Calculated properties

- FePtPd3Cu3 (space group Pmm2): r2SCAN net magnetic moment μ 0.53 μ_B/atom